Simulation summary

Formula & Symmetry & Case & Theory & Remark & Result \\
\hline
wurtzite AlN & - & H in an interstitial position complexed with a Ge atom occupying an Al lattice site, charge -1, spin 1/2, about Cs symmetry, nucleus: N with 3 Al at 1.85 to 1.89 Å and 1 Ge at 2.01 Å, 2.01 Å from the atom with the most spin, mean of 2 alike & DFT-HSE06 & this charge is never the stable one & isotropic ¹⁴N hyperfine coupling a 39.5 MHz; axial ¹⁴N hyperfine coupling b (A∥ = a + 2b) 4.68 MHz; quadrupole coupling eQVzz/h of ¹⁴N 1.33 MHz; field-gradient asymmetry η 0.54; net spin on the atom (in its Voronoi cell) 0.101 electrons; net s spin on the atom (in its PAW sphere) 0.013 electrons \\
alpha-GaN & - & Os atom occupying a Ga lattice site, charge +3, spin 1, about C3v symmetry, nucleus: N with 1 Os at 1.86 Å and 3 Ga at 2.07 to 2.09 Å, 1.86 Å from the atom with the most spin, mean of 3 alike & r²SCAN on HSE06 geometries & in a test radical the isotropic part was over 25% off the all-electron value & isotropic ¹⁴N hyperfine coupling a 3.43 MHz; axial ¹⁴N hyperfine coupling b (A∥ = a + 2b) -1.89 MHz \\
h-BN & P6$_{3}$/mmc & C atom occupying a N lattice site complexed with a Be atom occupying a B lattice site, at the measured lattice, charge +1, spin 1/2, about Cs symmetry, nucleus: N with 3 B at 1.44 to 1.45 Å, 2.48 Å from the atom with the most spin, mean of 2 alike & PBEsol on HSE06 geometries & - & isotropic ¹⁴N hyperfine coupling a 2.44 MHz; axial ¹⁴N hyperfine coupling b (A∥ = a + 2b) 1.32 MHz; quadrupole coupling eQVzz/h of ¹⁴N -0.22 MHz; net spin on the atom (in its Voronoi cell) 0.023 electrons \\
beta-Si$_{3}$N$_{4}$ & - & Mg atom occupying a Si lattice site complexed with a Hf atom occupying a Si lattice site, charge -1, spin 1/2, about Cs symmetry, nucleus: N with 3 Si at 1.72 to 1.74 Å, 2.73 Å from the atom with the most spin, mean of 2 alike & r²SCAN on HSE06 geometries & in a test radical the isotropic part was over 25% off the all-electron value & isotropic ¹⁴N hyperfine coupling a 1.99 MHz; axial ¹⁴N hyperfine coupling b (A∥ = a + 2b) 1.37 MHz \\